DFT results

The reaction Hf-O + H2O → Hf-OH + H-O of one molecule with one Hf-O bond in HfO2 with an amorphous structure (at one 2.21 Å bond picked as typical, with the attacked Hf bonded to 6 O, and the leaving O to 4 Hf at angles of 92°, 97° and 121° to the bond, with the molecule beside it, before it reacts) was studied in r²SCAN+rVV10 (remark: a learned potential made the glass; other bonds change too), where its net Bader charge of the hafnium atom under attack equals 2.63 e, its net Bader charge on the departing O equals -1.34 e, its Bader charge on the O atom of the molecule equals -1.31 e and its partial charge (Bader) on the transferred H equals 0.63 e.